Sn5Ge4 [C2/m] / DFT (r2SCAN) / density 5.53 g/cm³ / energy above competing phases 31 meV/atom / cohesive energy 3.50 eV/atom / states at Fermi level 0.01 per eV per atom
MnFe2 [Cmcm] / DFT (r2SCAN) / density 7.05 g/cm³ / energy above competing phases 161 meV/atom / cohesive energy 4.03 eV/atom / states at Fermi level 0.61 per eV per atom
AlSnNbO6 [P321], no spin / r2SCAN+U+rVV10 / density 5.82 g/cm³
Li4O(O2) [P63mc] / DFT (r2SCAN) / density 2.16 g/cm³ / energy above competing phases 66 meV/atom / cohesive energy 3.78 eV/atom